Computed values

Task: estimate the r2SCAN+rVV10 result for a (110)-oriented TlNdP₂S₇ surface in P2₁/c (top layer S, then TlS).
Answer: outward shift δz of outer S atoms with respect to mid-slab -0.01 Å

Task: estimate the r2SCAN result for the (010) surface of Mn6N in C2/m (ending in half a plane of Mn2N over 2 Mn).
Answer: outward shift δz of outer Mn atoms with respect to mid-slab -0.06 Å and outward shift δz of outer N atoms with respect to mid-slab -0.16 Å

Task: estimate the r2SCAN+U result for a (011)-oriented Ba₂FeO₄ surface in P2₁/c (top layer O, then BaO₂).
Answer: outward shift δz of outer O atoms with respect to mid-slab -0.14 Å

Q: What does r2SCAN give for the (10-10) surface of ScRu2 in P63/mmc (ending in Sc2Ru over 2 Ru)?
A: The outward shift δz of outer Sc atoms with respect to mid-slab is -0.07 Å and the outward shift δz of outer Ru atoms with respect to mid-slab is 0.00 Å.

Q: What does r2SCAN give for a (103)-oriented MgAl₂ surface in I4₁/amd (top layer MgAl₂, then MgAl₂, pattern: 2 of 2 that end so)?
A: The outward shift δz of outer Mg atoms with respect to mid-slab is -0.05 Å and the outward shift δz of outer Al atoms with respect to mid-slab is -0.20 Å.

Q: What does r2SCAN+U+rVV10 give for a (11-20)-oriented cesium nickel tribromide surface in P6₃/mmc (top layer half a layer of CsNiBr, then Br)?
A: The outward shift δz of outer Br atoms with respect to mid-slab is 0.53 Å, the outward shift δz of outer Cs atoms with respect to mid-slab is -0.25 Å and the outward shift δz of outer Ni atoms with respect to mid-slab is -0.53 Å.

Q: What does r2SCAN give for the (001) surface of LaMnIrGe2 in I-4m2 (ending in half a plane of La over Ge)?
A: The outward shift δz of outer La atoms with respect to mid-slab is -0.36 Å.

Q: What does r2SCAN+rVV10 give for a (11-20)-oriented ordered Mg₀.₅Hg₀.₅Te surface in R3m (top layer MgHgTe₂, then MgHgTe₂)?
A: The outward shift δz of outer Mg atoms with respect to mid-slab is -0.59 Å and the outward shift δz of outer Hg atoms with respect to mid-slab is -0.61 Å.